* CdHgMg$_5$S$_7$ in R3m: DFT-r2SCAN directionally averaged hole effective mass (harmonic mean) 0.534 m₀
* As$_2$TeZn in R3m: r2SCAN+D3(BJ) directionally averaged hole effective mass (harmonic mean) 0.259 m₀
* Mg3ZnS2Te2 in Pmm2: DFT-r2SCAN (remark: doubtful) directionally averaged hole effective mass (harmonic mean) 0.763 m₀
* Br$_4$CaCs$_2$I$_2$Sr in I4/mmm: DFT-PBEsol directionally averaged hole effective mass (harmonic mean) 1.222 m₀
* FLaO$_3$Se in P$\bar{1}$: DFT-PBEsol directionally averaged hole effective mass (harmonic mean) 1.976 m₀, polycrystalline shear modulus in the Voigt-Reuss-Hill approximation 14.47 GPa, VRH-averaged elastic modulus E 38.52 GPa, ν$_H$ 0.331, polycrystalline longitudinal elastic wave velocity v$_l$ 3.728 km s⁻¹
* LiSr2AsO in P4/mmm: r2SCAN+rVV10 (remark: doubtful: the gap is so narrow that the bands may be inverted) directionally averaged hole effective mass (harmonic mean) 0.175 m₀
* Au$_3$S$_3$TaTe in R3m: DFT-r2SCAN directionally averaged hole effective mass (harmonic mean) 0.494 m₀
* Hf$_2$S$_4$Se$_2$Ti in Cm: r2SCAN+D3(BJ) directionally averaged hole effective mass (harmonic mean) 0.305 m₀
* MgHg2Zn2S5 in I-4m2: DFT-PBEsol directionally averaged hole effective mass (harmonic mean) 0.314 m₀, polycrystalline shear modulus in the Voigt-Reuss-Hill approximation 21.68 GPa, VRH-averaged elastic modulus E 58.64 GPa, elastic tensor component C$_{11}$ 101.5 GPa, elastic tensor component C$_{12}$ 37.57 GPa
* Al$_2$LaLuO$_6$ in P3m1: DFT-PBEsol directionally averaged hole effective mass (harmonic mean) 1.614 m₀
* BaCl$_4$F$_2$Si in I4/mmm: DFT-r2SCAN (remark: doubtful) directionally averaged hole effective mass (harmonic mean) 2.794 m₀
* FrO$_2$Sc in P6$_3$/mmc: DFT-PBEsol directionally averaged hole effective mass (harmonic mean) 0.784 m₀, polycrystalline shear modulus in the Voigt-Reuss-Hill approximation 50.82 GPa, VRH-averaged elastic modulus E 130.6 GPa, elastic tensor component C$_{11}$ 219.8 GPa, elastic tensor component C$_{12}$ 73.80 GPa
* ordered Cd$_{0.8}$Mg$_{0.2}$Te in I$\bar{4}$m2: rev-vdW-DF2 directionally averaged hole effective mass (harmonic mean) 0.197 m₀
* AsBe$_4$P$_3$Ra$_2$ in Amm2: DFT-PBEsol (remark: doubtful: the gap is so narrow that the bands may be inverted) directionally averaged hole effective mass (harmonic mean) 0.171 m₀
* AlBiGa$_2$P$_2$ in I$\bar{4}$m2: mBJ (remark: doubtful) directionally averaged hole effective mass (harmonic mean) 0.174 m₀
* Cu$_2$MgS$_4$Si in I$\bar{4}$2m: DFT-r2SCAN directionally averaged hole effective mass (harmonic mean) 0.755 m₀